compound  case  method  length of the shortest arsenic–gallium bond [Å]  maximum As–Ga bond length [Å]  r(As_surf–Ti_ads) [Å]
clean GaAs(110)  surface As atom (bonded to 3 Ga, and to Ti of the adsorbate; 0.2 Å below the adsorbate-free surface's top heavy atom) beside intact adsorbed Ti(NMe2)4, θ = 0.74 nm⁻²  r2SCAN+rVV10  2.40  2.45  2.87